At the PBE level, a neutral P vacancy (next to 2 Al and 2 In) in Al3InP2Sb2 (P1) (32-atom cell) shows a mean outward shift of the defect site's first shell of neighbours of -0.153 Å and a largest shift of a host atom of 0.617 Å. According to LDA, the (11-20) surface of Pb2SnCd2S5 (R3m) (4.0 Å film) (remark: doubtful: it includes the strain energy of another functional's geometry) has a surface energy of 0.34 J/m2.